With r2SCAN, we obtain for Nb2TiSiC4 (P3m1, No. 156) a lowest ω_opt(Γ) (< 0 if imaginary) of 81.84 cm^-1.
With optB88-vdW, we obtain for Hf2TiTe6 (R-3, No. 148) a lowest ω_opt(Γ) (< 0 if imaginary) of 52.56 cm^-1.
With PBEsol, we obtain for Ti2Ru5Ir (Amm2, No. 38) a lowest ω_opt(Γ) (< 0 if imaginary) of 108.0 cm^-1, an electron-phonon mass enhancement parameter λ of 1.013 and a mean free path le of conduction electrons at room temperature of 1.877 nm.
Calculations on BaSr3Pd (Pm-3m, No. 221) with PET-OMat-S (machine-learned potential) yield a lowest ω_opt(Γ) (< 0 if imaginary) of 41.75 cm^-1.
Calculations on SrPtP (P-6m2, No. 187) with PET-OMAD-S (machine-learned potential) yield a lowest ω_opt(Γ) (< 0 if imaginary) of 106.2 cm^-1.
With r2SCAN, we obtain for ordered Hf0.5Ti0.5PtW (Imm2, No. 44) a lowest ω_opt(Γ) (< 0 if imaginary) of 17.43 cm^-1.
Calculations on Cu2HgTiTe4 (I-42m, No. 121) with PBEsol yield a lowest ω_opt(Γ) (< 0 if imaginary) of 33.73 cm^-1.
With MACE-MPA-0 (machine-learned potential), we obtain for KRhO2 (P-3m1) a lowest ω_opt(Γ) (< 0 if imaginary) of 77.46 cm^-1.